First-principles data

Mo5W2 in C2/m, no. 12, (001)-oriented surface, 10.5 Å film
functional: PBE
work function: 3.83 eV

In3AsSb2 in P3m1, no. 156, (11-20)-oriented surface, 6.8 Å film
functional: PBEsol
ionization energy: 4.72 eV

Fe3Re in P63/mmc, no. 194
functional: r²SCAN
volume: 11.0 Å³/atom

rh-In2O3, (0001)-oriented surface, 7.3 Å film
functional: HSE06@PBE
electron affinity: 4.90 eV
lab value: In2O3 (Ia-3): electron affinity = 4.3 eV

body-centered tetragonal ZnO, neutral Zn-site vacancy, under +3% of biaxial strain in the (001) plane, 32-atom cell, O-rich
functional: BLYP+D3(BJ)
remark: doubtful: it includes the strain energy of another functional's geometry
formation energy: 2.95 eV

TiHfN2 in P4/mmm, no. 123, (110)-oriented surface, 4.3 Å film
functional: LDA
mean distance to the nearest neighbour: 2.089 Å
distance between the film's outermost nuclei: 2.270 Å
shortest distance between two atoms: 2.068 Å

Au3Cu in Pm-3m
functional: PBEsol
mean Fermi velocity: 8.215 10⁵ m/s

2H-WSSe in P63mc, no. 186
functional: r²SCAN+rVV10
volume: 19.3 Å³/atom

In3ScO6 in R3, no. 146
functional: MACE-MPA-0+D3(BJ) (machine-learned potential)
formation energy: -2.27 eV/atom

YLaC2I2 in Cm, no. 8
functional: optB88-vdW
formation energy: -1.18 eV/atom

Mo2S3Se in Cm, no. 8, nanosheet, 1 layer
functional: r²SCAN+D3(BJ)
cleavage energy: 0.44 J/m2

AlGa2AsSb2 in Imm2, no. 44, (010)-oriented surface, 8.6 Å film
functional: PBE+D3(BJ)
electron affinity: 3.91 eV

Al2GaInZn2O8 in C2/m, no. 12
functional: SevenNet-l3i5 (machine-learned potential)
transverse speed of sound in a polycrystal: 3.780 km/s
elastic Debye temperature: 567.3 K

zinc-blende ZnS, Cu at the Zn position, 25% Cu
functional: PBE0
computed gap between filled and empty levels: 0.000 eV

Li2Si in R-3m, no. 166, neutral Li-site vacancy (13-fold site), 24-atom cell
functional: PBEsol
mean outward shift of the defect site's first shell of neighbours: -0.042 Å
largest shift of a host atom: 0.194 Å

GaRhHf in P-62m, no. 189, (10-10)-oriented surface, 18.8 Å film
functional: PBE
mean distance to the nearest neighbour: 2.652 Å
distance between the film's outermost nuclei: 17.07 Å
shortest distance between two atoms: 2.589 Å

Nb2SrBaO6 in P4/mmm, no. 123
functional: SCAN
remark: doubtful: it includes the strain energy of another functional's geometry
formation energy: -3.17 eV/atom

Sb4SeTe5 in P1, no. 1, neutral Te-site vacancy (site 4 of 5), 30-atom cell
functional: PBE+D3(BJ)
mean outward shift of the defect site's first shell of neighbours: -0.162 Å
largest shift of a host atom: 0.509 Å

NbWMo2Se8 in Pmm2, As substituting for Se (site 1 of 4), 1 in 16
functional: rev-vdW-DF2
density of states within about 0.4 eV of the Fermi level: 0.356 states/eV per atom

Pb2SSe in P4/mmm, no. 123, (110)-oriented surface, 9.0 Å film
functional: PBEsol
mean distance to the nearest neighbour: 2.909 Å
distance between the film's outermost nuclei: 5.995 Å
shortest distance between two atoms: 2.823 Å

GaSe in P-6m2, no. 187, neutral antisite Ga on the Se sublattice (site 1 of 2), 32-atom cell
functional: PBE+D3(BJ)
mean outward shift of the defect site's first shell of neighbours: 0.016 Å
largest shift of a host atom: 0.111 Å

ZnBe3O4 in Amm2, no. 38, (010)-oriented surface, 6.8 Å film
functional: PBE
ionization energy: 4.38 eV

SnGeS2 in Cm, (010) surface, 7.9 Å film
functional: vdW-DF2
ionization energy: 4.90 eV

low cristobalite (SiO2), (100)-oriented surface, 7.6 Å film
functional: HSE06
electron affinity: 2.02 eV
lab value: SiO2 (phase not stated): electron affinity = 0.9 eV

rhombohedral WS2, nanosheet, 1 layer
functional: HSE06@PBE
electron affinity: 3.34 eV

L11 CuPt in R-3m, no. 166, (11-20)-oriented surface, 8.2 Å film
functional: PBE
remark: doubtful: the k-mesh, or the interpolation on it, may be too coarse
density of states within about 0.2 eV of the Fermi level: 0.849 states/eV per atom

Ta2Se5 in C2/m, no. 12
functional: SCAN
density of states within about 0.4 eV of the Fermi level: 0.401 states/eV per atom

Fe2PCl in P4mm, no. 99, nanosheet, 2 layers
functional: rev-vdW-DF2
mean distance to the nearest neighbour: 2.317 Å
height between the outermost atoms: 8.899 Å
mean spacing of the layers: 5.683 Å

TaNb3C4 in P-6m2, neutral Nb interstitial, 32-atom cell, from the pure elements
functional: PBE
formation energy: 4.21 eV

PdNi, slab model of the (110) surface, about 8 Å thick ({100} on the underlying cubic axes)
functional: PBEsol
density of states within about 0.2 eV of the Fermi level: 1.668 states/eV per atom
spin polarisation near the Fermi level: -73.10 %
largest spin moment on one atom: 0.880 μB

Zn4Se2STe in Pm, no. 6
functional: PBEsol
hole mass (harmonic mean over directions): 0.231 m_e
shear modulus (Hill average): 28.07 GPa
Young's modulus (Hill average): 73.31 GPa
highest zone-centre vibration of the computed cell: 290.0 cm⁻¹
energy of mixing from Zn4Se3Te and Zn4S3Te in the Amm2 structure: 3.455 meV/atom
Poisson's ratio (Hill average): 0.306

spinel Ni3S4, neutral S-site vacancy, 28-atom cell
functional: r²SCAN
density of states within about 0.4 eV of the Fermi level: 0.508 states/eV per atom